DFT results

FrRa$_{2}$Zn$_{2}$F$_{9}$ [#160] was studied in r²SCAN, where its energy separation between the two highest valence bands equals 0.00 eV.
Within r²SCAN, Rb$_{3}$TlF$_{6}$ [#139] is found to have an energy separation between the two highest valence bands of 0.51 eV.
Within r²SCAN, AgAl$_{2}$O$_{2}$(PO$_{4}$) [#15] is found to have an energy separation between the two highest valence bands of 0.00 eV.
Within r²SCAN+rVV10, C18H20N4O8 [P-1] is found to have an energy separation between the two highest valence bands of 0.41 eV.
YSc$_{2}$N$_{3}$ [#71] was studied in r²SCAN, where its energy separation between the two highest valence bands equals 0.00 eV.
Fr$_{2}$Se$_{2}$ [#71] was studied in r²SCAN+rVV10, where its energy separation between the two highest valence bands equals 0.35 eV.
Within r²SCAN, K$_{2}$Bi(CO$_{3}$)(PO$_{4}$) [#11] is found to have an energy separation between the two highest valence bands of 0.00 eV.
C$_{11}$H$_{8}$Br$_{2}$N$_{4}$ [#9] was studied in r²SCAN+rVV10, where its energy separation between the two highest valence bands equals 0.00 eV.